First-principles data

vacuum-separated ZrO₂ (111) slab containing 2 cation planes and constructed from the non-centrosymmetric orthorhombic structure (space group Pca2_1), spontaneous polarization along c, positive termination takes up 1 OH⁻ and negative termination 1 H⁺, both per 46 Å² by HSE06 on r2SCAN+rVV10 geometries (remark: this method missed its lab check; sensitive to the arrangement of H; the k-mesh can miss a band edge) => ionisation potential from the bulk valence band maximum at the positively polarised face 7.61 eV, E_vac − E_VBM(bulk) at the negative polar surface 7.27 eV
vacuum-separated Hf₀.₅Zr₀.₅O₂ (101) slab containing 12 cation planes and constructed from the non-centrosymmetric orthorhombic structure (space group Pca2_1), polar axis along c, alternating Hf and Zr planes, clean surfaces by r2SCAN+rVV10 (remark: not checked against measurements; it may have no barrier to the lower form; only metastable; the k-mesh can miss a band edge) => ionisation potential at the positive polar surface 3.36 eV, IP (P⁻ surface) 6.72 eV, electron affinity of the positive polar surface 1.83 eV, electron affinity of the negative polar surface 5.18 eV, computed bandgap energy (counting any surface states) 1.53 eV
vacuum-separated HfO₂ (100) slab containing 6 cation planes and constructed from the non-centrosymmetric orthorhombic structure (space group Pca2_1), polar axis c, 1×2 cell, bare, doped with 2 N for O and 1 O vacancy per 51 Å² cell, dopants in the middle layers by r2SCAN+rVV10 (remark: not checked against measurements; the doped film is only metastable; the k-mesh can miss a band edge) => ionisation energy I measured to the upper of the slab's two vacuum levels 7.36 eV, ionisation energy on the lower-vacuum-level side 7.19 eV, EEA on the high-vacuum-level side of the film 3.63 eV, electron affinity of the surface with the lower vacuum level 3.47 eV, computed bandgap energy (counting any surface states) 3.72 eV
a free-standing (101) film of 6 cation layers cut from tetragonal (P42/nmc) HfO2, indexed on a 3.6 × 3.6 × 5.2 Å cell, bare, doped with 1 Al for Hf and 1 F for O per 45 Å² cell, dopants in the second cation layer by one-shot HSE06 on r2SCAN+rVV10 orbitals and geometries (remark: not checked against measurements; the doped film is only metastable; the k-mesh can miss a band edge) => IE (dopant-side face) 7.30 eV, ionisation energy of the far face 7.90 eV, electron affinity (E_vac − EC), near-dopant face 1.90 eV, EEA at the face opposite the dopant side 2.50 eV, computed bandgap energy (counting any surface states) 5.41 eV
unsupported (001) thin film of β-phase (C2/m) Ga₂O₃ with a thickness of 6 cation layers, hkl for a 12.2 × 3.0 × 5.8 Å cell, adsorbate-free, in-plane cell optimized, areas quoted as cleaved by r2SCAN+rVV10 (remark: not checked against measurements; the k-mesh can miss a band edge) => average ionization potential of the two surfaces 8.35 eV, average electron affinity (EA) of the top and bottom surfaces 6.46 eV, computed bandgap energy (counting any surface states) 1.89 eV
substrate-free ZrO₂ film 6 cation layers thick, cut parallel to the (101) plane of the tetragonal P42/nmc crystal, indexed to lattice parameters 3.6, 3.6 and 5.2 Å, clean slab, each 45 Å² surface cell containing 1 O vacancy and 2 Y on outermost-layer Zr sites by one-shot HSE06 on r2SCAN+rVV10 orbitals and geometries (remark: not checked against measurements; the k-mesh can miss a band edge) => IE (dopant-side face) 7.34 eV, ionisation energy of the far face 7.83 eV, electron affinity (E_vac − EC), near-dopant face 1.91 eV, EEA at the face opposite the dopant side 2.39 eV, computed bandgap energy (counting any surface states) 5.44 eV
c-CeO₂(110) (fluorite, Fm-3m, free-standing slab, 8 cation layers), peroxo groups on both surfaces from 2 additional O per 42 Å² on each by r2SCAN+rVV10 (remark: the same calculation in HSE06 missed its lab check; the k-mesh can miss a band edge) => IP (bulk VBM, average of both sides) 6.79 eV
a free-standing (100) film of 6 cation layers cut from brookite (Pbca) TiO2, indexed on a 9.2 × 5.4 × 5.1 Å cell, with 1 × (3 O replaced by 2 N) on each face per 28 Å² cell by HSE06 on r2SCAN+rVV10 geometries (remark: not checked against measurements; the k-mesh can miss a band edge) => average ionization potential of the two surfaces 7.01 eV, average electron affinity (EA) of the top and bottom surfaces 3.66 eV, computed bandgap energy (counting any surface states) 3.36 eV
a free-standing (-111) film of 6 cation layers cut from monoclinic (P21/c) Hf0.5Zr0.5O2, Hf and Zr in alternate planes, bare, doped with 1 Sr for Hf and 1 O vacancy per 44 Å² cell, dopants in the middle layers by r2SCAN+rVV10 (remark: not checked against measurements; the k-mesh can miss a band edge) => ionisation energy I measured to the upper of the slab's two vacuum levels 6.84 eV, ionisation energy on the lower-vacuum-level side 6.73 eV, EEA on the high-vacuum-level side of the film 3.29 eV, electron affinity of the surface with the lower vacuum level 3.18 eV, computed bandgap energy (counting any surface states) 3.55 eV
a free-standing (101) film of 6 cation layers cut from tetragonal (P42/nmc) Hf0.5Zr0.5O2, indexed on a 3.6 × 3.6 × 5.2 Å cell, Hf and Zr in alternate planes, bare, doped with 2 La for Hf and 1 O vacancy per 45 Å² cell, dopants in the middle layers by r2SCAN+rVV10 (remark: not checked against measurements; includes the doped film's leaving its phase; the k-mesh can miss a band edge) => ionisation energy I measured to the upper of the slab's two vacuum levels 6.97 eV, ionisation energy on the lower-vacuum-level side 6.47 eV, EEA on the high-vacuum-level side of the film 2.91 eV, electron affinity of the surface with the lower vacuum level 2.41 eV, computed bandgap energy (counting any surface states) 4.06 eV